r²SCAN predicts that delafossite copper aluminum dioxide (space group R-3m, #166) has an average second-order on-site IFC of Cu atoms of 173 N/m, an average second-order on-site IFC of Al atoms of 333 N/m and an average second-order on-site IFC of O atoms of 294 N/m.